{"formula": "the reaction CH3I* → CH3* + I* on Al-terminated Ni2Al3(10-11)", "xc": "harmonic transition-state theory on rev-vdW-DF2", "remark": "this method missed its lab check on barriers", "log10 k_fwd (s⁻¹) at 200 °C": 9.7, "log10 k_fwd (s⁻¹) at 300 °C": 10.2, "log10 k_fwd (s⁻¹) at 400 °C": 10.6, "log10 of the reverse rate constant in s⁻¹ at 300 °C, per site at unit coverages": -10.4, "log10 of the reactive uptake coefficient per gas-surface collision at T = 300 °C": 0.0}
{"formula": "gas-phase dissociative ionization e⁻ + MgCp(SiMe3) → MgCp⁺ + SiMe3 + 2 e⁻", "xc": "B2GP-PLYP-D3(BJ)//ωB97X-D3(BJ)", "remark": "not checked against measurements", "0 K thermochemical limit for the reaction [eV]": 9.02}
{"formula": "N2 O1 Si2", "sg": "#36", "case": "Al–Al complex (Al(Si)–Al(Si)), lowest formation energy configuration for each q", "xc": "HSE06", "remark": "the supercell may bias an open shell's anisotropy; a charge isn't stable at this strain; not checked against measurements", "change in defect formation energy at +1.5% volumetric strain under hydrostatic deformation, charge state +1, Fermi level at the VBM [meV]": -164, "formation enthalpy change of the defect in charge state +1 with +2% equibiaxial strain in the (001) plane, Fermi energy at the valence-band edge [meV]": -389, "ΔE_f (q = +1, E_F = E_VBM) at +1% strain under uniaxial stress along [100] [meV]": -80}
{"formula": "In(OH)2(H2O)-OGa(OH)2(H2O) cluster (model of an In-, Ga-, Zn- or Sn-based oxide such as IGZO or ITO) undergoing In-O bond cleavage by HCl in aqueous solution", "case": "1 M pre-complexed etchant, +3 explicit H2O, new metal-ligand bond forms first", "xc": "ωB97M-V/SMD//B3LYP-D4", "remark": "this method missed its lab check; the change with temperature is unreliable; the metal has fewer neighbors than in many solids, so may react far more easily than its film; the metal may hold too few waters; ωB97M-V's barriers on metals are below measured ones; forms with a further bridge, which can be much lower, were left out", "Gibbs free energy barrier at 80 °C (largest rise from the reactants or any preceding minimum) [kJ/mol]": 37.9, "log₁₀(k_TST/s⁻¹) per bond (80 °C, [preassociated etchant] = 1 M)": 7.3}
{"formula": "the gas-phase dissociative ionization e⁻ + Sc(NH2)(OiPr)2 → Sc(NH2)(OiPr)⁺ + OiPr + 2 e⁻", "xc": "ωB97M-V//ωB97X-D3(BJ)", "remark": "not checked against measurements", "0 K thermochemical limit for the reaction [eV]": 10.65}
{"formula": "monoclinic HfO2", "sg": "#14", "case": "Si–vacancy complex (Si(Hf)–Vac(O)), O site surrounded by 3 Hf atoms averaging 2.08 Å away, m_tot(q = -2) = 0 μB, m_tot(q = -3) = 1 μB, q = -3 not in its ground-state configuration", "xc": "HSE06", "remark": "it has rearranged away from the named sites; one charge is never the lowest (negative U)", "mass-weighted atomic displacement between the relaxed -2 and -3 charge states [amu^½ Å]": 4.67, "peak atomic displacement for the -2/-3 charge-state pair [Å]": 0.36}
{"formula": "Si2Cl6* → SiCl2SiCl3* + Cl* step on a NiSi(111) slab with Ni/Si termination and 0.6 iPr-dad per nm² already adsorbed", "case": "1.54 nm² cell, iPr-dad: 1,4-diisopropyl-1,4-diazabutadiene", "xc": "optB88-vdW//rev-vdW-DF2", "remark": "the same calculation in rev-vdW-DF2 missed its lab check on clean surfaces' barriers; the clean surface's cell may differ in width", "change in transition-state energy from the clean surface, with both energies relative to the gas [eV]": -0.04}
{"formula": "wurtzite GaN", "case": "Mn–vacancy complex (Mn(Ga)–Vac(N)), charge 0, spin 5/2, about Cs symmetry, nucleus: Ga with 4 N at 1.92 to 1.96 Å, 3.18 Å from the atom with the most spin, mean of 2 alike", "xc": "HSE06", "remark": "the isotropic part lacks core polarization", "⁶⁹Ga A-tensor eigenvalue of least magnitude [MHz]": 7.79, "⁶⁹Ga principal hyperfine coupling constant (second largest in magnitude) [MHz]": 8.40, "⁶⁹Ga principal hyperfine coupling constant (largest in magnitude) [MHz]": 10.2}
{"formula": "second transition state in the aqueous cleavage of the Hf-N bond of HfF3-NHHf(OH)3 (a cluster model of the oxidised surface of a nitride of Hf) by H2O2 (keeping its O-O bond)", "case": "3 further explicit waters, etchant at 1 mol/L, a path on which the metal first binds the new group; at this point: H transfer", "xc": "ωB97M-V/SMD//B3LYP-D4", "Wiberg bond index of the Hf–N bond to the leaving group": 0.43, "IAO atomic charge at the Hf centre [e]": 1.85, "net atomic charge of the leaving N from IAO population analysis [e]": -0.98}
{"formula": "N1 Nb2", "sg": "#162", "case": "vacancy-mediated Y diffusion, replacing niobium, with a niobium-site vacancy as its partner", "xc": "RPBE on r2SCAN geometries", "remark": "not checked against measurements", "solute–vacancy binding energy (positive = attractive) [eV]": 0.13}
{"formula": "fluorinated α-phase Al2O3(0001) with 10.2 F per square nanometre", "case": "reaction Al(OH)3* → Al vacancy + Al(OH)3(g) at a top Al atom (originally bonded to 3 F and 3 O), rebuilt surface, 1.37 nm² simulation cell", "xc": "RPBE//r2SCAN+rVV10", "remark": "not checked against measurements; a state may be metastable; the surface has many rebuilt forms, and lower ones may exist", "E_des of the etch product [eV]": 4.00}
{"formula": "reaction Ru(CH2CHCHCH2)(PhEt)* → Ru(cyclo[C(CHCH3)CHCHCHCHCH])(CH2CHCHCH2)* + H* on Ru(0001) precovered with 0.6 PhEt per nm²", "case": "1.59 nm² cell, PhEt: ethylbenzene", "xc": "harmonic transition-state theory on r2SCAN+rVV10//rev-vdW-DF2", "remark": "the same calculation in rev-vdW-DF2 missed its lab check on clean surfaces' barriers; a bond is so stretched that an adsorbate may be little more than its pieces; the barrier may be far too high, as the path may not begin at the reactant's lowest pose; may be too fast, as any rise to the separated fragments isn't counted", "log10 k_fwd (s⁻¹) at 200 °C": 8.4, "log10 k_fwd (s⁻¹) at 300 °C": 9.1, "log10 k_fwd (s⁻¹) at 400 °C": 9.6}
{"formula": "amorphous InGaZnO_x (In/Ga/Zn molar ratio 1/3/6)", "case": "O atom (bonded to 1 Ga and 3 Zn; 3.65 Å from the defect) at interstitial H (charge +1; as a hydroxyl; nearest metals Zn at 2.2 Å, Zn at 2.4 Å, Ga at 2.4 Å, In at 2.7 Å and Zn at 2.8 Å)", "xc": "r2SCAN", "remark": "not checked against measurements; a learned potential made the glass; without the cell's charged background, about 0.2 eV higher per unit of positive charge; with the core hole its sign may differ", "initial-state contribution to the O 1s binding energy shift from the average over O atoms in the defect-free film [eV]": 0.58, "O 1s binding energy shift in the initial-state approximation, relative to the same atom without the defect [eV]": 0.52}
{"formula": "metal-ferroelectric-metal stack of (001)-oriented P4mm BaTiO3 and Pt(001) electrodes at zero bias", "case": "17 cation planes thick, ending in BaO, fcc Pt strained to fit the film, abrupt single-domain model, with Ca in place of all the outermost cations at its top interface, polarized away from the top interface, reached by spontaneous reversal from the opposite polarity, at the interface that the polarization points toward", "xc": "r2SCAN+rVV10", "remark": "not checked against measurements", "interlayer spacing between the last cation layer of the film and the first electrode layer [Å]": 3.13, "buckling of the first electrode layer [Å]": 0.04, "areal Bader charge density of the nearer half of the electrode [e/nm²]": -1.68, "mean QTAIM charge of the outermost O atoms in the film [e]": -1.23, "maximum height of the film's O atoms above its outermost cation plane [Å]": -0.16}
{"formula": "α-cristobalite SiO2(101) with 4.9 Q³ silanols/nm²", "case": "F atom (in F4P; bonded to P; F-P 1.55 Å; one of 2 alike) of reacted PF5 (split into F4HOP (with OH from the slab, with no bond to the surface) and F (on Si)), coverage 0.61 × 10¹⁴ cm⁻²", "xc": "r2SCAN ΔSCF on r2SCAN+rVV10 geometries", "remark": "not checked against measurements; other products may be lower", "E_B(F 1s) minus mean E_B of the 5 F bonded to P in gaseous PF5 [eV]": -1.15, "ΔE_IS(F 1s) relative to F bonded to P in gaseous PF5, averaged over 5 such F atoms [eV]": -0.43, "final-state component of the F 1s core-level shift (CLS) vs. F bonded to P in gas-phase PF5, mean of 5 such atoms [eV]": -0.72}
{"formula": "Rh", "sg": "#225", "case": "solute In on the (111) surface, unreconstructed stepped (332) surface, 12.3 Å wide terraces, close-packed B steps with triangular microfacets, one step-edge Rh replaced by In every 8.0 Å along the edge", "xc": "PBEsol", "vertical position with respect to the bulk-terminated step edge (positive upward) [Å]": 0.19, "Δx from the unrelaxed step edge (+x towards the lower terrace) [Å]": 0.08, "shortest indium-rhodium distance [Å]": 2.73}